Calculated properties

Formula	Case	Functional	Remark	Mean optical permittivity
HfO2:(La,Nb) in the polar Pca2₁ phase, on 6.25% and 6.25% of cation sites respectively	zero stress, one Hf28La2Nb2O64 special quasirandom structure (SQS)	DFT-HSE06	not checked against measurements	4.50
monoclinic P21/c Hf0.25Zr0.75O2	zero stress, one Zr24Hf8O64 special quasirandom structure (SQS)	DFT-r2SCAN	not checked against measurements	4.78
monoclinic (P21/c) Hf0.5Zr0.5O2 where La and Ga occupy 6.25% and 6.25% of the cation sites and compensating vacancies occupy 3.12% of the O sites	zero stress, one Hf14Zr14La2Ga2O62 special quasirandom structure (SQS)	DFT-HSE06	not checked against measurements	4.30
monoclinic (P21/c) Hf0.5Zr0.5O2 with Gd on 6.25% of the cation sites and compensating vacancies on 1.56% of the O sites	stress-free, one quasi-random Hf15Zr15Gd2O63 cell	DFT (LDA)	not checked against measurements	5.05